DFT results

1. reaction Si2H6* → 2 SiH3* on Si-terminated C54-TiSi2(111) precovered with 5.9 I per nm², surface cell area 1.36 nm²: rev-vdW-DF2 (remark: this method missed its lab check on clean surfaces' barriers; the layer has a lower arrangement that the search missed; the saddle has no imaginary mode on a rigid slab; the surface itself rearranges; the layer rearranges into a higher form than its reference, and a lower one may exist) activation energy from the adsorbed reactant 1.21 eV, transition-state energy relative to the gas-phase reactant 0.82 eV
2. the reaction CH3CH2OH* → CH3CHOH* + H* on Ru(0001) precovered with 0.6 cymene per nm², 1.59 nm² cell, cymene: p-cymene: optB88-vdW//rev-vdW-DF2 (remark: the same calculation in rev-vdW-DF2 missed its lab check on clean surfaces' barriers) activation energy from the adsorbed reactant 0.76 eV, reverse E<sub>a</sub> relative to isolated adsorbed products 0.82 eV
3. the reaction AlH3(N(CH3)3)* → AlH3* + N(CH3)3* on Al/Ni-terminated NiAl(110) precovered with 2.4 dmap per nm², 1.64 nm² cell, dmap: 1-dimethylamino-2-propoxide: RPBE//rev-vdW-DF2 (remark: the layer has a lower arrangement that the search missed; the barrier may be far too high, as the path may not begin at the reactant's lowest pose) activation energy from the adsorbed reactant 1.43 eV
4. the reaction Ru(acac)3* → Ru(acac)2* + acac* on Al-terminated RuAl(100) precovered with 14.9 Al per nm², 1.61 nm² cell, acac: acetylacetonate: rev-vdW-DF2 (remark: this method missed its lab check on clean surfaces' barriers; the layer is metastable) activation energy from the adsorbed reactant 0.36 eV, transition-state energy relative to the gas-phase reactant -3.54 eV
5. CCCHCHCO* fragmentation step giving CHCHCC* + CO* on an Ir(100) slab: RPBE//rev-vdW-DF2 activation energy from the adsorbed reactant 0.35 eV
6. CHOH* → COH* + H* over the clean Al-terminated D023-ZrAl<sub>3</sub>(110) surface: optB88-vdW//rev-vdW-DF2 (remark: the same calculation in rev-vdW-DF2 missed its lab check) activation energy from the adsorbed reactant 1.13 eV
7. reaction Ru(CO)4* → Ru(CO)3* + CO* on Ru/Si-terminated CsCl-type RuSi(110) precovered with 10.3 H per nm², surface cell area 0.97 nm²: r²SCAN+rVV10//rev-vdW-DF2 (remark: the same calculation in rev-vdW-DF2 missed its lab check on clean surfaces' barriers; the layer rearranges into a higher form than its reference, and a lower one may exist; it may split as it lands; only an estimate, as no saddle converged) activation energy from the adsorbed reactant 0.16 eV
8. elementary step CH<sub>3</sub>CN* → CH<sub>2</sub>CN* + H* over Al/Co-terminated CoAl(110) with 14.3 Al adatoms per nm², surface cell area 0.91 nm²: RPBE//rev-vdW-DF2 activation energy from the adsorbed reactant 1.06 eV, reverse E<sub>a</sub> relative to isolated adsorbed products 1.83 eV, transition-state energy relative to the gas-phase reactant 0.51 eV, change in transition-state energy from the clean surface, with both energies relative to the gas 0.17 eV